DFT results

We ran r²SCAN on Ag3PdGaO4 (space group P21/m) (no spin) and found that its ρ is 7.98 g/cc, its E_coh is 3.79 eV per atom and its density of states at the Fermi energy is 0.055 per eV per atom.

When silver(I) selenide (Ag2Se) (space group I4/m) is calculated with r²SCAN, the ρ is 5.84 g/cc, the energy above the convex hull of competing phases is 38 meV per atom and the E_coh is 2.85 eV per atom. As measured, Ag2Se (P212121) has a cohesive energy of 2.91 eV per atom (heats of formation). As measured, Ag2Se (orthorhombic, P212121) has a density of 8.2 g/cm³.

We ran r²SCAN on Fe6CoRhPt (space group P-3m1) and found that its formation enthalpy is -0.2 eV per atom.

We ran r²SCAN+rVV10 on In4As2S3 (space group P1) and found that its V/N is 27 Å³ per atom.